Computed values

Ag2GaInSe2Te2 in #5
functional: r2SCAN+rVV10
average volume per atom: 29 A^3/atom

cubic perovskite potassium calcium trichloride, (210) slab
functional: r2SCAN+rVV10
remark: perhaps lowered by a distortion
γ_surf: 0.3 J m⁻²

BrCuGd in #164
functional: r2SCAN+rVV10
heat of formation: -1.1 eV/atom

AlBCu2O4 in #82
functional: AFQMC on the volume (with the RPA's size correction and r2SCAN's curve)
B0 (AFQMC): 183.1 GPa
equilibrium volume V0 from auxiliary-field QMC: 9.47 A^3/atom

CdMoZr2 in #225
functional: r²SCAN
density: 8.12 g/cc
energy relative to the most stable decomposition products: 114 meV per atom
crystal binding energy relative to isolated atoms: 4.54 eV/atom
total DOS at the Fermi energy: 0.92 per eV per atom

Ba2Bi3Pa in #12
functional: r²SCAN
magnetic moment per atom: 0.0 μ_B/atom

H24Li2N8Te2 in #2
functional: r2SCAN+rVV10
magnetic moment per atom: 0.0 μ_B/atom

Fe2ScSi2 in #57, (100) slab
functional: r²SCAN
remark: may be polar
γ_surf: 2.3 J m⁻²